Calculations on a Si dangling bond (backed by three Si, a centre of the Pb family) near the interface of SiO2 on Si(001) under 1.5% biaxial tension (0.9 Å into the Si from interface 1) with TASK (remark: one site in one model; the same calculation in HSE06 failed its lab check) yield an E(0/-1) − EV, with EV of Si of 0.50 eV.